Simulation summary

r²SCAN with a full core hole predicts that an O atom (neighbours Ga at 1.93 Å (which has 4 O), Zn at 2.01 Å (5 O), Zn at 2.06 Å (4 O), In at 2.23 Å (6 O); 3.59 Å from the defect) at an O vacancy (charge +2; the missing O was bonded to 1 In and 3 Zn; nearest metals Zn at 2.0 Å, In at 2.2 Å, Zn at 2.4 Å, Zn at 2.7 Å and Zn at 3.3 Å) in amorphous InGaZnO₄ (convolved with a 1 eV broadening function, energies calibrated on the observed peak of ZnO) (remark: such values missed their lab check; a learned potential made the glass; includes a lasting rearrangement of the glass) has an oxygen K-edge XAS onset (0.25 Mb cross-section threshold) of 532.25 eV, a spectral centroid E_c of the oxygen K-edge absorption in the range 528 to 548 eV of 538.45 eV, an energy position of peak 1 of 4 in the O K-edge X-ray absorption near-edge structure of 534.1 eV, an E_peak (O K-edge XAS, 2nd of 4 peaks) of 537.8 eV, an energy of the 3rd of 4 peaks in the O K-edge XAS spectrum of 540.6 eV and a position of the 4th of 4 absorption peaks at the O K edge of 543.6 eV.